Computed values

Formula	Symmetry	Case	Theory	Remark	Result	experiment
tetrairon mononitride (Fe4N)	No. 221	-	r²SCAN	-	magnetization M 2.2 μ_B/atom	saturation moment per atom = 1.78 μB (0 K, absolute saturation)
CuGeSSe	Pmn21	-	rev-vdW-DF2	-	E_form -0.2 eV atom⁻¹	-
niobium monophosphide (NbP)	No. 109	-	SevenNet-0 (machine-learned potential)	-	volume 16 Å^3/atom	-
Zn2SSe	P63mc	-	LAK	doubtful: it includes the strain energy of another functional's geometry	E_form -1.0 eV atom⁻¹	-
ScAuF4	R-3m	-	PET-MAD-S 1.6+D3(BJ) (machine-learned potential)	without LO-TO splitting	ω_max(Γ) 494 1/cm	-
TaPbS2	No. 194	biaxial ε_∥ = -0.8%, (0001) plane	PBE	-	lattice parameter along the a axis 3.345 Å; c-axis length 18.05 Å; density 8.588 g/cm3; mean nearest-neighbour distance 2.600 Å; shortest S–neighbor distance in the first coordination shell 2.481 Å; maximum first-shell bond length around sulfur 2.481 Å	unstrained TaPbS2 (hexagonal, P63/mmc): a = 3.32 Å
Cu2NBr	P3m1	-	PBE	-	volume 17 Å^3/atom	-
SnGeSi14	No. 111	under uniaxial strain of +4.5% in the [001] direction	HSE06@PBE	-	computed minimum direct band gap 0.699 eV	-
IrRhAl	No. 47	-	PBEsol	-	density 10.86 g/cm3; mean nearest-neighbour distance 2.504 Å; lattice parameter along the a axis 2.703 Å; b lattice parameter 4.100 Å; c-axis length 4.445 Å; mean bond length between the Ir site and its 10 nearest neighbours 2.790 Å	-
InAl3O6	R32	R3 order with 38% unlike pairs	MACE-MPA-0 (machine-learned potential)	-	Voigt–Reuss–Hill shear modulus 107.7 GPa; polycrystalline Young's modulus (Hill) 275.5 GPa; maximum zone-centre phonon frequency ω_max of the modelled cell 735.5 1/cm; total energy with respect to the R3 configuration with 50% unlike-atom pairs 2.688 meV/atom	-
Nb4SSe7	No. 156	biaxial ε_∥ = -3%, (0001) plane	GFN1-xTB (tight binding)	-	volume 16 Å^3/atom	-
BiRuO3	No. 160	-	MACE-MPA-0 (machine-learned potential)	-	volume 13 Å^3/atom	-
Ge2In2STe4	Cm	at 8 GPa	PBEsol	-	computed bandgap energy 0.0 eV	-
FeMnO2	No. 12	-	PBE	doubtful: it includes the strain energy of another functional's geometry	E_form -1.0 eV atom⁻¹	-
bcc elemental tantalum	-	-	LDA	-	average DOS within approximately ±0.2 eV of the Fermi level 1.290 states/eV per atom; average Fermi velocity 6.294 10⁵ m/s; Voigt–Reuss–Hill shear modulus 70.79 GPa; polycrystalline Young's modulus (Hill) 191.8 GPa; second-order elastic constant C11 305.2 GPa; second-order elastic constant C12 176.8 GPa	shear modulus = 69.2 GPa (bcc, polycrystal, 298 K), Young's modulus = 188 GPa (bcc), C11 = 260.23 GPa (cubic, single crystal, 298 K), C12 = 161 GPa (bcc, single crystal, 298 K)
TiSiCSn	No. 156	-	PBEsol	doubtful: it includes the strain energy of another functional's geometry	E_form 0.6 eV atom⁻¹	-
Nb2ZrMoO8	No. 25	uniaxially strained by +3% along [010], zero transverse strain	revPBE	-	average DOS within approximately ±0.4 eV of the Fermi level 0.810 states/eV per atom	-
ZrWN2	No. 187	-	BLYP+SOC	doubtful: it includes the strain energy of another functional's geometry	E_form -0.8 eV atom⁻¹	-
K2SrH2Br2	No. 123	4 GPa	PET-OMAD-S+D3(BJ) (machine-learned potential)	without LO-TO splitting	ω_max(Γ) 1532 1/cm	-
ZnHgS2	No. 156	constrained to the CdHgS2 lattice	optB88-vdW	-	second-order elastic constant C33 75.43 GPa; second-order elastic constant C44 15.83 GPa; ν_H 0.272; longitudinal wave speed c_L in a polycrystal 3.272 km s⁻¹; polycrystalline shear wave velocity 1.830 km s⁻¹; Debye temperature from elastic wave velocities 202.7 K	-
CaCu5	No. 191	-	r²SCAN	-	volume 15 Å^3/atom	-
MgRuP2	No. 160	-	PBEsol	-	density 3.846 g/cm3; mean nearest-neighbour distance 2.301 Å; lattice parameter along the a axis 3.774 Å; c-axis length 19.67 Å; mean bond length between the Mg site and its 4 nearest neighbours 2.533 Å	-
GeGaSbTe4	-	sheet, under an in-plane biaxial strain of +2.4%	PBE	doubtful	EA 5.0 eV	-
GaAlNP	No. 160	-	PBEsol	-	lattice parameter along the a axis 3.456 Å; c-axis length 17.47 Å; density 3.905 g/cm3; mean nearest-neighbour distance 2.061 Å	-